r2SCAN+rVV10 gives a surface N atom (bonded to 3 Si, and to Hf of the adsorbate; 1.5 Å below the adsorbate-free surface's top heavy atom) beside intact adsorbed HfCl4 on a-Si3N4 surface at coverages of 4.3 nm⁻² for NH2 and 4.3 nm⁻² for NH (adsorbate coverage of 0.86 per nm²) (remark: one small patch, and a learned potential made the glass; the surface is metastable, as it has a lower form) a shortest bond length N-Si of 1.79 Å, a longest bond length N-Si of 1.85 Å and a bond length N-Hf (to the adsorbate) of 2.32 Å.